{"compound": "tetragonal MgCu₄Zn₂", "space_group": "I4/mmm, No. 139", "method": "r²SCAN", "absolute value of the nuclear quadrupole coupling constant of copper [MHz]": 13.0, "highest NQR transition frequency for Cu [MHz]": 7.29, "electric field gradient Vzz at Zn [×10²¹ V/m²]": -1.41, "Zn quadrupolar asymmetry parameter ηQ": 0.00, "absolute value of the nuclear quadrupole coupling constant of zinc [MHz]": 4.15, "highest NQR transition frequency for Zn [MHz]": 1.24}
{"compound": "monoclinic Ti₂Pd₄Au₃", "space_group": "C2/m, No. 12", "method": "r²SCAN", "CIELAB lightness": 79, "CIELAB a* (+ red, − green)": 0.00, "b*": -2, "metric chroma C*ab": 2}
{"compound": "monoclinic FeCH₃PO₃·H₂O", "space_group": "P2₁, No. 4", "method": "r²SCAN+rVV10", "elastic constant C44 [GPa]": 6.3, "elastic constant C55 [GPa]": 5.7, "elastic constant C66 [GPa]": 4.5, "elastic constant C15 [GPa]": -0.6, "elastic constant C25 [GPa]": -1.5, "elastic constant C35 [GPa]": -1.4}
{"compound": "orthorhombic Y₆RuIr₅", "space_group": "Immm, No. 71", "method": "r²SCAN", "enthalpy of formation [eV atom⁻¹]": -0.79}